DFT results

At the HSE06 level, the complex formed by F substituting for O and F at an interstitial site in monoclinic HfO2 (P2_1/c) (charge -1, spin 1/2, on the O site with 3 Hf at a mean 2.08 Å, about C1 symmetry, nucleus: Hf with 7 O at 2.05 to 2.26 Å, 3.42 Å from the atom with the most spin) (remark: hardly checked against measurements for such a metal; the orbital term is left out, and may be large; the isotropic part lacks core polarization) shows a hafnium-177 hyperfine interaction tensor eigenvalue closest to zero of 20.9 MHz, an intermediate-magnitude principal value of the ¹⁷⁷Hf hyperfine tensor of 22.3 MHz and a ¹⁷⁷Hf principal hyperfine coupling constant (largest in magnitude) of 22.8 MHz.
At the HSE06 level, a vacancy of O next to a vacancy of O in HfZrO4 (Pc) (polar orthorhombic phase, Hf and Zr in alternate (001) planes, charge +1, spin 1/2, on the O site with 1 Hf and 2 Zr at a mean 2.11 Å and the O site with 2 Hf and 2 Zr at a mean 2.19 Å, about C1 symmetry, nucleus: Hf with 7 O at 2.04 to 2.26 Å, 6.5 Å from the atom with the most spin) (remark: the isotropic part lacks core polarization) shows a hafnium-177 hyperfine interaction tensor eigenvalue closest to zero of 10.3 MHz, an intermediate-magnitude principal value of the ¹⁷⁷Hf hyperfine tensor of 10.7 MHz and a ¹⁷⁷Hf principal hyperfine coupling constant (largest in magnitude) of 11.5 MHz.
At the HSE06 level, Al on Si's site in HfSiO4 (I41/amd) (charge 0, spin 1/2, about Cs symmetry, nucleus: Hf with 8 O at 2.05 to 2.29 Å, 2.2 Å from the atom with the most spin) (remark: a lower, rearranged state exists; the isotropic part lacks core polarization) shows a hafnium-177 hyperfine interaction tensor eigenvalue closest to zero of -13.4 MHz, an intermediate-magnitude principal value of the ¹⁷⁷Hf hyperfine tensor of -13.6 MHz and a ¹⁷⁷Hf principal hyperfine coupling constant (largest in magnitude) of -16.0 MHz.